Calculated properties

monoclinic NaFeO3 in C2/m; r2SCAN; mass density 3.81 g/cm^3; energy above the convex hull of competing phases 44 meV per atom; cohesive energy per atom 4.31 eV per atom
orthorhombic CdGa6GeAs8 in Imm2; r2SCAN; mass density 5.32 g/cm^3; energy above the convex hull of competing phases 39 meV per atom; cohesive energy per atom 3.15 eV per atom; DOS at the Fermi level 0.02 per eV per atom
rhombohedral La2MoO6 in R-3; r2SCAN; mass density 6.10 g/cm^3; energy above the convex hull of competing phases 158 meV per atom; cohesive energy per atom 6.41 eV per atom
orthorhombic SrRu2Te5 in Pmn21; r2SCAN; mass density 7.20 g/cm^3; energy above the convex hull of competing phases 70 meV per atom; cohesive energy per atom 3.96 eV per atom
triclinic NbPTe3Se in P-1; r²SCAN+rVV10; mass density 5.64 g/cm^3; energy above the convex hull of competing phases 227 meV per atom; cohesive energy per atom 3.65 eV per atom; DOS at the Fermi level 0.20 per eV per atom
orthorhombic ScHfSi in Ima2; r2SCAN; mass density 7.26 g/cm^3; energy above the convex hull of competing phases 131 meV per atom; cohesive energy per atom 5.64 eV per atom; DOS at the Fermi level 1.04 per eV per atom
Li4Be3O5 in C2; r2SCAN; mass density 2.50 g/cm^3; energy above the convex hull of competing phases 99 meV per atom; cohesive energy per atom 5.05 eV per atom
orthorhombic CaAlSn5 in Cmc21; r2SCAN; mass density 5.28 g/cm^3; energy above the convex hull of competing phases 141 meV per atom; cohesive energy per atom 3.23 eV per atom; DOS at the Fermi level 0.36 per eV per atom